Computed values

## monoclinic Sn<sub>3</sub>Pb<sub>3</sub>SeS<sub>2</sub>Te<sub>3</sub> in Cm
rev-vdW-DF2 results
remark: doubtful: it includes the strain energy of another functional's geometry
ΔH<sub>f</sub>: -0.47 eV/atom

## Ag2CoSnO4 in Pc
PBE+U results
maximum atom-resolved spin moment: 2.670 μ_B

## cubic Mg<sub>4</sub>GeSiO<sub>8</sub> in F-43m
PBE0 results
computed electronic band gap: 6.60 eV

## trigonal Al<sub>2</sub>NP in P3m1, +2.4% equibiaxial strain in (10-10), other strain components zero
PET-MAD-S 1.6 (machine-learned potential) results
remark: without LO-TO splitting
ω<sub>max</sub>(Γ): 624 cm-1

## BiFe<sub>2</sub>O<sub>6</sub>Ti in R3, rhombohedral
DFT-r2SCAN results
remark: doubtful: the average over energy may be far from the value at the Fermi level itself, and can even change the other way
electronic density of states near the Fermi level (within about 0.2 eV): 0.699 states/eV per atom

## 2H-SiC, initialized in the wurtzite phase
WC results
remark: doubtful: it includes the strain energy of another functional's geometry
total-energy difference E − E_P3m1: 2.79 meV/atom

## tetragonal CuGaSi in P4/nmm, -4.5% equibiaxial strain in (001), other strain components zero
WC results
electronic density of states near the Fermi level (within about 0.2 eV): 0.252 states/eV per atom

## trigonal GeSi<sub>7</sub>C<sub>8</sub> in P3m1, ε_[0001] = -1%, uniaxial
DFT-r2SCAN results
effective mass of electrons: 0.35 m0